DFT results

- As vacancy near the interface of Al2O3 on cation-terminated In0.5Ga0.5As(001), site 7.9 Å inside In0.5Ga0.5As from interface 1, where the upper (001) face of In0.5Ga0.5As, terminated by cations, meets Al2O3, with 2 Ga and 2 In nearest neighbours: HISS (remark: one site in one model; one charge is only metastable; not converged with the cell's size; the same calculation in HSE06 missed its lab check) transition level above valence band of In0.5Ga0.5As (+1/-1) 0.95 eV, transition level above valence band of In0.5Ga0.5As (0/-1) 0.94 eV, transition level above valence band of In0.5Ga0.5As (-1/-2) 1.39 eV
- a Ga vacancy near the interface of pseudomorphic In0.5Ga0.5As on InP(001), 8.1 Å into the In0.5Ga0.5As from interface 1, at a site bonded to 4 As: HSE06 (remark: one site in one model; one charge is only metastable; the defect moves or rebonds away from this site; not converged with the cell's size; this method missed its lab check) transition level above valence band of In0.5Ga0.5As (+1/-3) 0.56 eV, transition level below conduction band of In0.5Ga0.5As (+1/-3) -0.05 eV, transition level above valence band of InP (+1/-3) 1.03 eV, transition level below conduction band of InP (+1/-3) 0.29 eV